r2SCAN ΔSCF on HSE06 geometries predicts that an O atom (bonded to 2 Ge at 1.76 Å with an angle of 136°; 3.5 Å from the defect's centre; 0.9 Å into the amorphous GeO2 from the interface) at a Ge dangling bond (backed by three Ge) (charge 0; spin moment 1 μB; 1.5 Å into the Ge from the interface) in a stack of GeO2 on (001)-oriented Ge (remark: atoms' shifts narrowly missed their lab check; one small model of the interface; the mean of any spin-split line) has a core-level O 1s binding-energy shift (relative to the mean line inside the amorphous GeO2 without the defect) of -1.01 eV.

r2SCAN ΔSCF on HSE06 geometries gives an added O atom (bonded to 2 Si at 1.61 to 1.62 Å with an angle of 157°; 4.1 Å into the amorphous SiO2 from the interface) at interstitial O (charge -1; spin moment 1 μB; 4.1 Å into the amorphous SiO2 from the interface) in a stack of SiO2 on (001)-oriented Si with 1.5% compressive biaxial strain applied (remark: atoms' shifts narrowly missed their lab check; one small model of the interface; the mean of any spin-split line; includes a wider rearrangement of the stack; atoms move off their sites; a lower structure may be missing; not converged with the cell's size) a core-level O 1s binding-energy shift (relative to the mean line inside the amorphous SiO2 without the defect) of -0.55 eV.

r2SCAN ΔSCF on HSE06 geometries gives an O atom (bonded to 1 C at 1.18 Å; bonded to the added C; 2.0 Å into the amorphous SiO2 from the interface) at interstitial C (charge -1; spin moment 1 μB; 1.1 Å into the amorphous SiO2 from the interface) in a stack of heterostructure of SiO2 on 4H-SiC with (1-100) substrate orientation (remark: atoms' shifts narrowly missed their lab check; one small model of the interface; the mean of any spin-split line; includes a wider rearrangement of the stack; atoms move off their sites) a core-level O 1s binding-energy shift (relative to the same atom without the defect) of -0.11 eV.

PBEsol ΔSCF on HSE06 geometries predicts that an O atom (bonded to 2 Si at 1.60 to 1.62 Å with an angle of 116°; 2.6 Å from the defect's centre; 4.1 Å into the amorphous Si2N2O from the other interface) at a Si dangling bond (backed by two N and one O) with added OH (charge 0; 3.9 Å into the amorphous Si2N2O from the interface) in a stack of Si2N2O on (001)-oriented Si (remark: atoms' shifts narrowly missed their lab check; one small model of the interface) has a core-level O 1s binding-energy shift (relative to the same atom without the defect) of 0.40 eV, an initial-state part of the O 1s shift (relative to the same atom without the defect) of 0.41 eV and a final-state (screening) part of the O 1s shift (relative to the same atom without the defect) of -0.01 eV.

PBEsol ΔSCF on r2SCAN geometries predicts that a defect pair of a Ti-on-Hf substitution and an Y-on-Hf substitution in monoclinic hafnia [P2_1/c, monoclinic] (charge -1, atom: O with 1 Ti at 1.82 Å, 1 Hf at 2.15 Å and 1 Y at 2.24 Å, 1.8 Å from the defect) (remark: such values missed their lab check) has a core-level O 1s binding-energy shift (relative to the same site in the perfect crystal) of -0.21 eV and a core-level O 1s binding-energy shift (relative to the mean over O's sites in the perfect crystal) of -0.45 eV.

HSE06 ΔSCF gives an O atom (bonded to 1 Al at 1.76 Å, 1 Ga at 1.85 Å and 1 Mg at 1.99 Å; bonded to the added Mg; 0.5 Å into the amorphous Al2O3 from the interface) at a Ga dangling bond (backed by two As and one O) with Mg in place of the Ga (charge 0; at the interface) in a stack of Al2O3 on Ga-terminated GaAs(001) (remark: atoms' shifts narrowly missed their lab check; one small model of the interface; includes a wider rearrangement of the stack; atoms move off their sites; the defect has rebonded away from its first site) a core-level O 1s binding-energy shift (relative to the mean line inside the amorphous Al2O3 without the defect) of -1.74 eV.

LAK ΔSCF on r2SCAN geometries gives an O atom (neighbours Ga at 1.83 Å (which has 4 O), Zn at 1.96 Å (4 O), In at 2.13 Å (6 O); 2.18 Å from the defect) at an O vacancy holding one H (charge +1; as H on metal; the missing O was bonded to 1 In, 2 Ga and 1 Zn; nearest metals Ga at 2.0 Å, Zn at 2.1 Å, In at 2.3 Å, Ga at 2.4 Å and Ga at 3.4 Å) in amorphous In-Ga-Zn oxide (In:Ga:Zn = 2:3:1) (remark: not checked against measurements; a learned potential made the glass; includes a lasting rearrangement of the glass; without the cell's charged background, about 0.2 eV higher per unit of positive charge) a core-level O 1s binding-energy shift (relative to its element's mean in the defect-free film) of -0.28 eV.

r2SCAN ΔSCF on HSE06 geometries gives an O atom (bonded to 1 Si at 1.61 Å and 1 Hf at 2.00 Å with an angle of 130°; 4.9 Å from the defect's centre; 0.8 Å into the amorphous SiO2 from the interface) at an O vacancy with added 2 H (charge +2; 0.1 Å into the monoclinic HfO2 from the interface) in a stack of layer of (001)-oriented m-HfO2 with an amorphous SiO2 underlayer (remark: atoms' shifts narrowly missed their lab check; one small model of the interface) a core-level O 1s binding-energy shift (relative to the same atom without the defect) of 0.48 eV.

HSE06 ΔSCF gives an O atom (bonded to 3 Zn at 1.97 to 2.10 Å and 1 In at 2.10 Å; 2.9 Å from the defect's centre; 2.9 Å into the amorphous InGaZn4O7 from the interface) at an O vacancy with added N (charge -1; 2.1 Å into the amorphous InGaZn4O7 from the interface) in a stack of amorphous Al2O3 on amorphous InGaZn4O7 (remark: atoms' shifts narrowly missed their lab check; one small model of the interface) a core-level O 1s binding-energy shift (relative to the same atom without the defect) of -0.68 eV.

r2SCAN ΔSCF on HSE06 geometries predicts that an O atom (bonded to 2 Si at 1.57 to 1.68 Å with an angle of 132°; 2.9 Å from the defect's centre; 3.2 Å into the amorphous SiO2 from the interface at the Ga face (0001) of GaN) at an O vacancy (charge +2; 0.7 Å into the amorphous SiO2 from the interface at the Ga face (0001) of GaN) in a stack of SiO2/GaN (polar faces) (remark: atoms' shifts narrowly missed their lab check; one small model of the interface) has a core-level O 1s binding-energy shift (relative to the same atom without the defect) of 2.12 eV.

r2SCAN ΔSCF gives an O atom (neighbours In at 2.11 Å (which has 6 O), In at 2.11 Å (6 O), In at 2.27 Å (6 O), In at 2.64 Å (6 O)) in am-In2O3 (defect-free, quenched sample 5) (remark: not checked against measurements; a learned potential made the glass) a core-level O 1s binding-energy shift (relative to its element's mean in the defect-free film) of -0.13 eV.

PBEsol ΔSCF on HSE06 geometries predicts that an O atom (bonded to 3 Hf at 2.05 to 2.08 Å; 1.4 Å from the defect's centre; 2.6 Å into the amorphous HfO2 from the SiO2/HfO2 interface nearest the channel's upper face) at an O vacancy (charge 0; 1.6 Å into the amorphous HfO2 from the SiO2/HfO2 interface nearest the channel's upper face) in a stack of HfO2/SiO2 gate stack on Si(001) (remark: atoms' shifts narrowly missed their lab check; one small model of the interface; atoms move off their sites; the defect has rebonded away from its first site; a final state kept from drawing electrons into an empty level; includes this model's interface dipole) has a core-level O 1s binding-energy shift (relative to the mean line inside the amorphous SiO2 on the channel's upper face without the defect) of -1.24 eV, an initial-state part of the O 1s shift (relative to the mean line inside the amorphous SiO2 on the channel's upper face without the defect) of 0.06 eV and a final-state (screening) part of the O 1s shift (relative to the mean line inside the amorphous SiO2 on the channel's upper face without the defect) of -1.30 eV.

HSE06 ΔSCF predicts that an O atom (bonded to 1 H at 0.97 Å and 3 Zr at 2.18 to 2.31 Å; bonded to the added H; 4.0 Å into the amorphous ZrO2 from the interface) at interstitial H (charge +1; 4.1 Å into the amorphous ZrO2 from the interface) in a stack of all-amorphous ZrO2-on-Al2O3 stack (remark: atoms' shifts narrowly missed their lab check; one small model of the interface) has a core-level O 1s binding-energy shift (relative to the same atom without the defect) of 2.42 eV.

r2SCAN ΔSCF predicts that Al on Si's site next to interstitial Li in alpha-quartz SiO2 [P3221] (charge 0, atom: O with 1 Si at 1.60 Å, 1 Al at 1.77 Å and 1 Li at 1.92 Å, 1.8 Å from the defect) (remark: such values missed their lab check) has a core-level O 1s binding-energy shift (relative to the perfect crystal) of -0.74 eV, an initial-state part of the O 1s shift (relative to the perfect crystal) of -0.64 eV and a final-state (screening) part of the O 1s shift (relative to the perfect crystal) of -0.10 eV.

r2SCAN ΔSCF gives an O atom (neighbours Ga at 1.83 Å (which has 4 O), Ga at 1.87 Å (5 O), Zn at 1.98 Å (4 O)) in a-Ga-Zn-O (cation ratio Ga:Zn = 2:1) (defect-free, quenched sample 3) (remark: not checked against measurements; a learned potential made the glass) a core-level O 1s binding-energy shift (relative to its element's mean in the defect-free film) of 0.07 eV.

PBEsol ΔSCF on HSE06 geometries predicts that an O atom (bonded to 3 Hf at 2.09 to 2.11 Å; 2.2 Å into the amorphous HfO2 from the interface) in a stack of all-amorphous HfO2-on-InGaZnO4 stack (remark: atoms' shifts narrowly missed their lab check; one small model of the interface) has a core-level O 1s binding-energy shift (relative to the mean line inside the amorphous HfO2) of -0.15 eV, an initial-state part of the O 1s shift (relative to the mean line inside the amorphous HfO2) of -0.08 eV and a final-state (screening) part of the O 1s shift (relative to the mean line inside the amorphous HfO2) of -0.07 eV.

PBEsol ΔSCF on HSE06 geometries predicts that an O atom (bonded to 2 Si at 1.59 to 1.62 Å with an angle of 143°; 3.4 Å from the defect's centre; 1.0 Å into the amorphous SiO2 from the interface) at interstitial H (charge +1; 2.3 Å into the amorphous SiO2 from the interface) in a stack of all-amorphous Al2O3-on-SiO2 stack (remark: atoms' shifts narrowly missed their lab check; one small model of the interface; includes a wider rearrangement of the stack) has a core-level O 1s binding-energy shift (relative to the same atom without the defect) of 0.41 eV, an initial-state part of the O 1s shift (relative to the same atom without the defect) of 0.41 eV and a final-state (screening) part of the O 1s shift (relative to the same atom without the defect) of 0.00 eV.

r2SCAN ΔSCF on r2SCAN+rVV10 geometries gives an O atom (in C4H10AlO; bonded to C and Al) of the adsorbed product of the step O-H* + AlMe2(OiPr) → O-AlMe(OiPr)* + CH4 on Ge(100)(2×1) with 0.5 ML OH and 0.5 ML H paired on each dimer, with OH confined to one side of the row (coverage 0.78 per nm²) (remark: not checked against measurements; the product may have lower forms) a core-level O 1s binding-energy shift (relative to O bonded to C and Al in gaseous AlMe2(OiPr)) of -1.73 eV, an initial-state part of the O 1s shift (relative to O bonded to C and Al in gaseous AlMe2(OiPr)) of -0.27 eV and a final-state (screening) part of the O 1s shift (relative to O bonded to C and Al in gaseous AlMe2(OiPr)) of -1.46 eV.

LAK ΔSCF on r2SCAN geometries predicts that an O atom (of a hydroxyl; neighbours Zn at 2.06 Å (which has 4 O), In at 2.28 Å (6 O), In at 2.32 Å (5 O); H at 0.969 Å; 0.97 Å from the defect) at interstitial H (charge -1; as a hydroxyl; nearest metals Zn at 2.4 Å, In at 2.6 Å, In at 2.7 Å, In at 3.0 Å and In at 3.3 Å) in amorphous oxide with a metal composition of In:Ga:Zn = 4:1:1 (remark: a learned potential made the glass; metals trap two of the electrons, and in HSE06 such forms are almost never as stable as charge +1; includes a lasting rearrangement of the glass; without the cell's charged background, about 0.2 eV higher per unit of positive charge) has a core-level O 1s binding-energy shift (relative to its element's mean in the defect-free film) of 1.81 eV.

r2SCAN ΔSCF on r2SCAN+rVV10 geometries gives an O atom (in HO2; bonded to O, and to Zn of the surface; accepting an H bond from O) of reacted H2O2 (split into HO2 (on Zn) and H (on O)) on hydroxylated wurtzite ZnO(0001) surface with 5.6 OH per nm² in bridge sites (coverage 0.92 per nm²) (remark: not checked against measurements; the slab has an unscreened polarization field; other products may be lower; less sure, as electrons probably drifted into a level that the hole pulls down) a core-level O 1s binding-energy shift (relative to O bonded to H and O in gaseous H2O2) of -6.19 eV and a final-state (screening) part of the O 1s shift (relative to O bonded to H and O in gaseous H2O2) of -3.15 eV.

PBEsol ΔSCF on r2SCAN+rVV10 geometries gives an O atom (bonded to H and C) of intact adsorbed acetylacetone (enol) on bare 4H-SiC(11-20) (coverage 0.93 per nm²) (remark: not checked against measurements; at best metastable, as a reacted form is lower) a core-level O 1s binding-energy shift (relative to O bonded to H and C in gaseous Hacac) of -1.69 eV.

PBEsol ΔSCF on r2SCAN geometries predicts that an O atom (bonded to 1 H at 0.98 Å, 1 Ti at 2.18 Å and 2 Zr at 2.32 to 2.50 Å; bonded to the added H; 2.0 Å into the amorphous ZrO2 from the electrode's outer plane) at interstitial H (2.0 Å into the amorphous ZrO2 from the electrode's outer plane) in a stack of amorphous ZrO2 film with TiN(001) top and bottom electrodes and 5.2 × 10¹⁴ cm⁻² of extra oxygen (remark: atoms' shifts narrowly missed their lab check; one small model of the interface; the shift's zero is unsure by a few tenths of an eV) has a core-level O 1s binding-energy shift (relative to the mean line 3 to 5.5 Å from the metal in the amorphous ZrO2 without the defect) of 1.56 eV, an initial-state part of the O 1s shift (relative to the mean line 3 to 5.5 Å from the metal in the amorphous ZrO2 without the defect) of 1.08 eV and a final-state (screening) part of the O 1s shift (relative to the mean line 3 to 5.5 Å from the metal in the amorphous ZrO2 without the defect) of 0.48 eV.

r2SCAN ΔSCF on HSE06 geometries gives an O atom (bonded to 2 Al at 1.78 to 1.94 Å, 1 Zn at 1.99 Å and 1 Ga at 2.29 Å; 0.5 Å into the amorphous Al2O3 from the interface) in a stack of all-amorphous Al2O3-on-InGa3Zn2O8 stack (remark: atoms' shifts narrowly missed their lab check; one small model of the interface) a core-level O 1s binding-energy shift (relative to the mean line inside the amorphous Al2O3) of 0.07 eV.

HSE06 ΔSCF on r2SCAN+rVV10 geometries predicts that an O atom (in C8H20N2OTa; bonded to H and Ta; accepting an H bond from O) of the adsorbed product of the step O-Ta(NtBu)(NEt2)2* + H2O → O-Ta(NtBu)(NEt2)(OH)* + HNEt2 (earlier: Ta(NtBu)(NEt2)3 binds at O-H and loses NEt2 as HNEt2) on hydroxylated hexagonal La2O3(0001), with 10.0 OH per nm² (coverage 0.83 per nm²) (remark: not checked against measurements; one of several forms of this termination; the surface is metastable, as it has a lower form; the product may have lower forms; a little less sure, as it converged slowly) has a core-level O 1s binding-energy shift (relative to O bonded to 2 H in gaseous H2O) of -4.56 eV.

r2SCAN ΔSCF on HSE06 geometries predicts that an O atom (bonded to 3 Hf at 2.04 to 2.26 Å; 4.1 Å from the defect's centre; 4.2 Å into the amorphous HfO2 from the interface) at an O vacancy (charge +2; 0.5 Å into the amorphous HfO2 from the interface) in a stack of all-amorphous HfO2-on-Al2O3 stack (remark: atoms' shifts narrowly missed their lab check; one small model of the interface; includes a wider rearrangement of the stack; atoms move off their sites) has a core-level O 1s binding-energy shift (relative to the mean line inside the amorphous HfO2 without the defect) of 0.63 eV.

HSE06 ΔSCF on r2SCAN geometries predicts that an O atom (neighbours In at 2.06 Å (which has 5 O), In at 2.09 Å (5 O), In at 2.10 Å (6 O); 2.58 Å from the defect) at an O vacancy holding one H (charge -1; as H on metal; the missing O was bonded to 3 In; nearest metals In at 1.9 Å, In at 2.0 Å, In at 2.4 Å, In at 3.0 Å and Ga at 3.5 Å) in amorphous oxide with a metal composition of In:Ga:Zn = 3:2:1 (remark: not checked against measurements; a learned potential made the glass; metals trap two of the electrons, and in HSE06 such forms are almost never as stable as charge +1; without the cell's charged background, about 0.2 eV higher per unit of positive charge) has a core-level O 1s binding-energy shift (relative to its element's mean in the defect-free film) of -0.78 eV.

HSE06 ΔSCF gives an O atom (bonded to 1 Si at 1.65 Å and 2 In at 2.15 to 2.18 Å; 3.9 Å from the defect's centre; 1.5 Å into the amorphous SiO2 from the interface) at an O vacancy with added H (charge +3; 1.8 Å into the amorphous InGaZnO4 from the interface) in a stack of amorphous SiO2 on amorphous InGaZnO4 (remark: atoms' shifts narrowly missed their lab check; one small model of the interface; includes a wider rearrangement of the stack; atoms move off their sites; the passivant doesn't stay bonded at the defect; a lower structure may be missing) a core-level O 1s binding-energy shift (relative to the same atom without the defect) of 1.19 eV.

LAK ΔSCF on r2SCAN geometries predicts that an O atom (neighbours In at 2.12 Å (which has 5 O), In at 2.13 Å (6 O), In at 2.22 Å (4 O), In at 2.52 Å (6 O); 3.56 Å from the defect) at an O vacancy holding one H (charge -1; as H on metal; the missing O was bonded to 3 In; nearest metals In at 1.8 Å, In at 2.2 Å, In at 2.2 Å, In at 2.9 Å and In at 3.6 Å) in amorphous In-Ga-Zn oxide (In:Ga:Zn = 10:1:1) (remark: not checked against measurements; a learned potential made the glass; it may ionize in a larger cell; metals trap two of the electrons, and in HSE06 such forms are almost never as stable as charge +1; without the cell's charged background, about 0.2 eV higher per unit of positive charge) has a core-level O 1s binding-energy shift (relative to its element's mean in the defect-free film) of -0.69 eV.

r2SCAN ΔSCF on HSE06 geometries gives an O atom (bonded to 2 Zn at 1.97 to 2.04 Å, 1 Hf at 2.09 Å and 1 In at 2.17 Å; 2.1 Å from the defect's centre; 1.2 Å into the amorphous In3GaZn2O8 from the interface) at an O vacancy with added NH (charge +6; 0.7 Å into the amorphous In3GaZn2O8 from the interface) in a stack of all-amorphous HfO2-on-In3GaZn2O8 stack (remark: atoms' shifts narrowly missed their lab check; one small model of the interface; includes a wider rearrangement of the stack; atoms move off their sites; the passivant doesn't stay bonded at the defect; a lower structure may be missing) a core-level O 1s binding-energy shift (relative to the same atom without the defect) of 0.83 eV.

HSE06 ΔSCF on r2SCAN+rVV10 geometries predicts that an O atom (in C2H5O; bonded to C, and to Ti of the surface; accepting an H bond from O) of the adsorbed product of the step OH* + EtOH → OEt* + H2O on hydroxylated (001) surface of anatase TiO2 with 4.7 terminal OH groups per nm² (coverage 0.78 per nm²) (remark: not checked against measurements; the real surface's full reconstruction is left out; the product may have lower forms) has a core-level O 1s binding-energy shift (relative to O bonded to H and C in gaseous EtOH) of -1.94 eV.

HSE06 ΔSCF on r2SCAN geometries predicts that an O atom (neighbours In at 2.03 Å (which has 5 O), In at 2.06 Å (5 O), In at 2.10 Å (5 O); 2.82 Å from the defect) at an O vacancy holding one H (charge +1; as H on metal; the missing O was bonded to 3 In; nearest metals In at 2.1 Å, In at 2.3 Å, In at 2.5 Å, Zn at 3.4 Å and In at 3.5 Å) in amorphous oxide with a metal composition of In:Ga:Zn = 5:1:6 (remark: not checked against measurements; a learned potential made the glass; without the cell's charged background, about 0.2 eV higher per unit of positive charge) has a core-level O 1s binding-energy shift (relative to its element's mean in the defect-free film) of -0.15 eV.

LAK ΔSCF on r2SCAN geometries gives the O atom (of those within 4 Å) whose 1s level changes most at an O vacancy (charge 0) in amorphous oxide with a metal composition of In:Ga:Zn = 1:3:6 (remark: not checked against measurements; a learned potential made the glass; some sites may ionize in a larger cell; some sites include a lasting rearrangement of the glass) a core-level O 1s binding-energy shift (relative to its element's mean in the defect-free film, mean over the 9 sites where it's bonded to 1 Ga and 3 Zn) of 0.05 eV, a core-level O 1s binding-energy shift (relative to its element's mean in the defect-free film, mean over the 5 sites where it's bonded to 1 In, 1 Ga and 2 Zn) of 0.11 eV and a core-level O 1s binding-energy shift (relative to its element's mean in the defect-free film, mean over the 3 sites where it's bonded to 1 In and 3 Zn) of -0.29 eV.